{"compound": "bixbyite In2O3", "system": "F_O–F_i pair, charge +1, spin 1/2, about C1 symmetry, nucleus: In with 6 O at 2.08 to 2.26 Å, 2.16 Å from the atom with the most spin", "method": "HSE06 hybrid DFT", "remark": "the isotropic part lacks core polarization", "isotropic ¹¹⁵In hyperfine coupling a [MHz]": -191, "axial ¹¹⁵In hyperfine coupling b (A∥ = a + 2b) [MHz]": -5.64}
{"compound": "InGaZnO4", "space_group": "P2/m", "system": "vacancy of Ga, Ga and Zn ordered in rows, charge 0, spin 1/2, about C1 symmetry, nucleus: In with 6 O at 2.13 to 2.22 Å, 4.74 Å from the atom with the most spin", "method": "r2SCAN on HSE06 geometries", "remark": "the state is in doubt; the isotropic part lacks core polarization", "isotropic ¹¹⁵In hyperfine coupling a [MHz]": -8.47, "axial ¹¹⁵In hyperfine coupling b (A∥ = a + 2b) [MHz]": -0.23}